| Compound | Method | Remark | Work of separation [J/m²] |
|---|---|---|---|
| Pnma TiSi(001) on F-43m CdSe(110) | r2SCAN+rVV10 | this method failed a lab check: work of separation | 1.06 |